Computed values

Mg<sub>6</sub>GaGe<sub>2</sub> in No. 71 by DFT-r2SCAN → bulk modulus K 52 GPa
Fe<sub>4</sub>Ni<sub>15</sub>Sn in No. 83 by DFT-r2SCAN → bulk modulus K 204 GPa
Ta<sub>7</sub>Mo<sub>5</sub> in No. 65 by DFT-r2SCAN → bulk modulus K 230 GPa
Fe7Co2 in P-3m1 by DFT-r2SCAN → bulk modulus K 195 GPa
ThNiBN in No. 129 by DFT-r2SCAN → bulk modulus K 203 GPa
Hf7Zr8WO32 in I-42m by DFT-r2SCAN → bulk modulus K 189 GPa
Nb3Mo3Al2 in R32 by DFT-r2SCAN → bulk modulus K 199 GPa
SrRh<sub>4</sub>Ge<sub>6</sub> in No. 121 by DFT-r2SCAN → bulk modulus K 133 GPa
BiInS in No. 12 by r²SCAN+rVV10 → bulk modulus K 19 GPa
Sc<sub>16</sub>Co<sub>24</sub>Ir<sub>7</sub>Ag in No. 12 by DFT-r2SCAN → bulk modulus K 153 GPa
Ba<sub>2</sub>CuO<sub>3</sub> in No. 71 by r²SCAN+U → bulk modulus K 91 GPa
CuAlSiSe<sub>4</sub> in No. 82 by r²SCAN+rVV10 → bulk modulus K 49 GPa